Within r2SCAN, ordered Al-for-Si substitution (1 per 16 Si sites) in Si (Fd-3m) (neutral Si15Al cell of symmetry F-43m, in shear on (111) along [11-2], other stresses relaxed) is found to have a true shear stress τ at γ = 21% of 7.24 GPa, a true shear stress τ at γ = 24.5% of 7.63 GPa, a true shear stress τ at γ = 28% of 7.96 GPa, a true shear stress τ at γ = 31.5% of 8.21 GPa, a true shear stress τ at γ = 35% of 8.19 GPa and a true shear stress τ at γ = 38.5% of 8.11 GPa.